HSE predicts that Ti12Cu3Ni in I4/mmm (+2% uniaxial strain along [110]) has a density of states within about 0.4 eV of the Fermi level of 0.715 states/eV per atom, an energy relative to the unstrained cell of 2.538 meV/atom and a uniaxial stress, positive in tension of 2.615 GPa.
HSE gives CoNiAs in F-43m a calculated band gap of 0.0 eV.
LDA predicts that PuSi in Pm-3m (remark: without LO-TO splitting) has a highest zone-center phonon frequency of 231 cm-1.
PET-MAD-S 1.6 (machine-learned potential) gives monoclinic Ti$_{5}$TeS$_{3}$ in #8 a lowest optical phonon at the zone centre (negative if imaginary) of 115.1 cm⁻¹.
GAM gives orthorhombic MoZrSi in #62 (+1% biaxial strain parallel to (100)) a density of states within about 0.4 eV of the Fermi level of 0.482 states/eV per atom, an energy relative to the unstrained cell of 3.421 meV/atom and a mean in-plane stress, positive in tension of 3.942 GPa.
r²SCAN predicts that trigonal Al$_{2}$CrZr$_{3}$C$_{2}$ in #156 has a density of states within about 0.2 eV of the Fermi level of 0.449 states/eV per atom and a largest spin moment on one atom of 0.000 μB.
MACE-MPA-0 (machine-learned potential) predicts that tetragonal NiPdPt$_{2}$Co$_{2}$ in #99 ((001) plane strained biaxially by +1.5%, remaining dimensions unchanged) has an energy relative to the unstrained cell of 8.338 meV/atom and a mean in-plane stress, positive in tension of 6.360 GPa.
GGA-PBEsol predicts that monoclinic IrSr$_{3}$C$_{3}$P$_{2}$N in #6 (remark: doubtful: the gap is so narrow that the bands may be inverted) has a hole mass (harmonic mean over directions) of 0.618 m_e.
HSE gives monoclinic ZnSnMg$_{2}$O$_{4}$ in #10 (under an applied pressure of 8 GPa) a mean electron effective mass of 0.40 m_e.
r²SCAN gives orthorhombic SnAuYS$_{3}$ in #63 a longest distance from Au to its first shell of neighbours of 2.330 Å.
evGW0@PBEsol predicts that MgV2O6 in P-31m has a calculated smallest direct gap of 3.485 eV.
TPSS predicts that In2B2As3Sb in Fmm2 (at 0.5 GPa) has a calculated band gap of 0.0 eV.
LDA+SOC gives tetragonal Cu$_{2}$Al$_{2}$Rh in #83 (-1% biaxial strain parallel to (001)) a calculated band gap of 0.0 eV.
GGA-PBEsol gives triclinic SnZnCu$_{2}$Se$_{2}$Te$_{2}$ in #1 (P1-ordered, unlike-pair fraction 50%) a volume of 25 Å³/atom.
r²SCAN predicts that cubic PdMo$_{3}$ in #223 has a density of states within about 0.2 eV of the Fermi level of 0.957 states/eV per atom, a shear modulus (Hill average) of 84.14 GPa, a Young's modulus (Hill average) of 228.0 GPa, an elastic constant C11 of 480.3 GPa, an elastic constant C12 of 152.7 GPa and an elastic constant C44 of 52.02 GPa.
GGA-PBEsol gives orthorhombic MoTaN$_{2}$ in #25 (Pmm2-ordered, unlike-pair fraction 33%) a density of states within about 0.4 eV of the Fermi level of 0.390 states/eV per atom and an energy relative to the Pmm2 order with 17% unlike pairs of 0.281 meV/atom.